Simulation summary

formula	case	method	remark	decrease in IR intensity per cell (single-line equivalent, matched by peak height) [km/mol]
β-Si3N4(0001) (NH2: 6.0 nm⁻², NH: 6.0 nm⁻²)	loss peak (mostly the antisymmetric N-H stretch of weakly hydrogen-bonded NH2 bonded to Si) in the infrared difference spectrum (after less before, reacting groups only, field normal to the surface, 20 cm-1 line width) of the step N-H* + SiCl4 → N-SiCl3* + HCl, cell covering 1.5 square nanometres	r2SCAN+rVV10	not checked against measurements; the product may have lower forms	3.7
amorphous SiO2 with 4.1 OH per nm²	loss peak (mostly the antisymmetric C-H stretch of CH3 bonded to N) in the infrared difference spectrum (after less before, reacting groups only, field normal to the surface, 20 cm-1 line width) of the step O-H* + (O)2Hf(NEtMe)2* → (O)3Hf(NEtMe)* + HNEtMe (earlier: Hf(NEtMe)4 binds at O-H and loses NEtMe as HNEtMe, then the grafted group loses NEtMe as HNEtMe to another O-H), 1.5 nm² cell	r2SCAN+rVV10	not checked against measurements; one small patch, and a learned potential made the glass; the product may have lower forms	7.5
Si0.5Ge0.5(100), with OH on each dimer's Si and H on its Ge, on alternate sides of the row	loss peak (mostly the O-H stretch of OH bonded to Si) in the infrared difference spectrum (after less before, reacting groups only, field normal to the surface, 20 cm-1 line width) of the step O-H* + Hf(NMe2)4 → O-Hf(NMe2)3* + HNMe2, 1.2 nm² cell	r2SCAN+rVV10	not checked against measurements; one random arrangement of the alloy; the product may have lower forms	33
TiN(111) with one monolayer of O continuing the lattice at the next N sites, every third O carrying H	loss peak (mostly the O-H stretch of OH bonded to three Ti) in the infrared difference spectrum (after less before, reacting groups only, field normal to the surface, 20 cm-1 line width) of the step O-H* + SiMe3(NMe2) → O-SiMe3* + HNMe2, cell covering 0.9 square nanometres	r2SCAN+rVV10	not checked against measurements; an idealized termination; the product may have lower forms	44
zinc-blende ZnS(110) slab bearing two intact H2S, one SH and one H for every three surface Zn atoms	loss peak (mostly the S-H stretch of hydrogen-bonded SH2 bonded to Zn) in the infrared difference spectrum (after less before, reacting groups only, field normal to the surface, 20 cm-1 line width) of the step S-H* + SiMe3(NMe2) → S-SiMe3* + HNMe2, cell covering 1.2 square nanometres	r2SCAN+rVV10	not checked against measurements; the product may have lower forms	37
bare Ir(111)	loss peak (mostly the umbrella of CH3 bonded to O) in the infrared difference spectrum (after less before, reacting groups only, field normal to the surface, 20 cm-1 line width) of the step OMe* + H* → MeOH (earlier: MeOH dissociates at a bond to H), 1.0 nm² cell	r2SCAN+rVV10	not checked against measurements; the product may have lower forms	2.5
pristine Ru(0001)	loss peak (mostly the umbrella of CH3 bonded to N) in the infrared difference spectrum (after less before, reacting groups only, field normal to the surface, 20 cm-1 line width) of the step NMe2* + H* → HNMe2 (earlier: HNMe2 dissociates at a bond to H), cell covering 1.0 square nanometres	r2SCAN+rVV10	not checked against measurements; the product may have lower forms	2.8